Q: What does HSE12+SOC give for InCuSb (F-43m) (in the AgCuSb lattice) (remark: doubtful)?
A: The density of states within about 0.2 eV of the Fermi energy is 0.340 states/eV per atom and the Fermi velocity averaged over the Fermi surface is 10.95 10⁵ m/s.

Q: What does evGW0@r²SCAN give for CaSrGe (F-43m)?
A: The calculated minimum direct energy gap is 1.256 eV.

Q: What does r2SCAN meta-GGA give for MoRh6Sn (P4/mmm)?
A: The electron-phonon resistivity at 300 K is 17.1 micro-ohm cm.

Task: estimate the HSE06+D3(BJ) result for ZnN2F2 (C2/m) (remark: doubtful).
Answer: mh* (harmonic average over directions) 4.042 mₑ

Task: estimate the HISS result for In7N2P4As (R3m) (-1.5% uniaxial strain along [11-20]).
Answer: calculated E_gap 0.00 eV

Q: What does DFT (PBEsol) give for Y3SbTe2 (P-3m1) (remark: without LO-TO splitting)?
A: The ω_max(Γ) is 183 cm⁻¹.

Q: What does DFT (PBEsol) give for Cu2SiS3 (Cmc21) (-3% biaxial strain in the (001) plane)?
A: The energy relative to the unstrained structure is 18.06 meV atom⁻¹ and the average in-plane stress (σxx + σyy)/2 (tensile > 0) is -5.762 GPa.

Task: estimate the TM result for Au3Ag (P-6m2).
Answer: volume 17.0 Å³/atom